{"formula": "α-aluminum(III) oxide", "sg": "R-3c", "case": "Mg-Zn pair (Mg_Al–Zn_Al), charge +1, spin 3/2, about C1 symmetry", "xc": "hybrid DFT (HSE06)", "summed spin population Σρ(Al) [electrons]": -0.05, "summed spin population Σρ(Mg) [electrons]": 0.01, "summed spin population Σρ(O) [electrons]": 2.90, "summed spin population Σρ(Zn) [electrons]": 0.15}
{"formula": "gaseous GaMe2(OEt)", "case": "name: ethoxodimethylgallium", "xc": "binary-encounter-Bethe (BEB) theory on G0W0 levels//ωB97X-D3(BJ)", "remark": "not checked against measurements", "total electron impact ionisation cross-section at 10 eV [Å²]": 0.0156, "total electron impact ionisation cross-section at 12 eV [Å²]": 0.560, "total electron impact ionisation cross-section at 15 eV [Å²]": 2.09, "total electron impact ionisation cross-section at 20 eV [Å²]": 5.96, "total electron impact ionisation cross-section at 30 eV [Å²]": 11.5, "total electron impact ionisation cross-section at 50 eV [Å²]": 16.2}
{"formula": "TS1 for Si–O bond cleavage in Si(OSiH3)(OH)2-OSiH3 (SiO2 cluster model) by aqueous OH⁻", "case": "no further explicit waters, etchant at 1 mol/L, associative path; at this point: Si-O forms and H transfer", "xc": "ωB97M-V/SMD//B3LYP-D4", "WBI of the Si–O bond to the leaving group": 0.65, "IAO net charge q(Si) of the central atom [e]": 1.90, "IAO-derived partial atomic charge on the O being displaced [e]": -1.03, "Wiberg bond index of the forming Si–O bond": 0.21}
{"formula": "aqueous [Sn(C2H4NO2)(OH)5]²⁻", "case": "octahedral, singlet, ligand bound by 1 amine N; ligand, in any protonation state: glycinate", "xc": "ωB97M-V/SMD//B3LYP-D4 with no outer waters", "intrinsic atomic orbital (IAO) charge of the Sn atom [e]": 1.90, "intrinsic atomic orbital charge on the glycinate ligand [e]": -0.72, "average net charge per OH⁻ ligand from IAO population analysis [e]": -0.64, "max q_IAO(H) [e]": 0.376}
{"formula": "the reaction SiH2I2* → SiHI2* + H* on Si/Ti-terminated Ti5Si3(0001)", "xc": "RPBE//rev-vdW-DF2", "remark": "the program warned about an electronic state; an adsorbate has partly split; the barrier may be too low, as DFT didn't follow the whole path; it probably has a faster way to split", "transition-state energy relative to the adsorbed reactant [eV]": 0.39}
{"formula": "amorphous InGaZnO_x (In/Ga/Zn molar ratio 1/4/1)", "case": "O atom (bonded to 1 In, 2 Ga and 1 Zn; 3.37 Å from the defect) at an O vacancy (charge +2; the missing O was bonded to 2 Ga and 1 Zn; nearest metals Ga at 2.0 Å, Ga at 2.3 Å, Ga at 2.6 Å, Zn at 2.7 Å and In at 3.4 Å)", "xc": "HSE06 on r²SCAN geometries", "remark": "such values missed their lab check; a learned potential made the glass; includes a lasting rearrangement of the glass", "¹⁷O QCC (C_Q) [MHz]": -2.24}
{"formula": "MoOCl4* dissociation to MoCl4* + O* on CO/Mo(321) with 7.2 CO species/nm²", "case": "1.11 nm² cell", "xc": "rev-vdW-DF2", "remark": "the saddle has no imaginary mode on a rigid slab; the layer rearranges into a higher form than its reference, and a lower one may exist; further bonds break past the saddle", "Mo-O separation at the saddle point for the dissociating bond [angstrom]": 2.68, "net Bader charge of the adsorbate at the transition state [e]": -2.00, "ZPE difference between transition state and initial state [eV]": -0.01}
{"formula": "V_Ga near the Al2O3/In0.5Ga0.5As(001) interface with As termination", "case": "8.3 Å into the In0.5Ga0.5As from interface 1, the upper As-terminated (001) face of In0.5Ga0.5As against Al2O3, at a site bonded to 4 As, Fermi level at the VBM of In0.5Ga0.5As, against α-Ga", "xc": "HISS", "remark": "one site in one model; a hybrid's energy for a metal is a doubtful reference; not checked against measurements", "E^f (q = -3) [eV]": 5.81}